Computed values

## Ba2AuO2Br (0001) [No. 166]
r²SCAN+rVV10 results
surface energy per unit area: 0.6 J m⁻²

## hexagonal HfB2 (10-11)
r²SCAN+rVV10 results
surface energy per unit area: 3.4 J m⁻²